| compound | symmetry | case | theory | result |
|---|---|---|---|---|
| Ni5GaAs | P4/mmm | Co substituting for As, 1 in 4 | LDA | mean density of states in a window of roughly ±0.4 eV centred on E_F 0.921 states/eV per atom; spin polarization near E_F -23.15 %; total magnetization of the cell 3.919 μB; maximum spin magnetic moment on a single atom 1.875 μB |
| TaW3Mo8 | Immm | - | HSE06 | mean density of states in a window of roughly ±0.4 eV centred on E_F 0.394 states/eV per atom |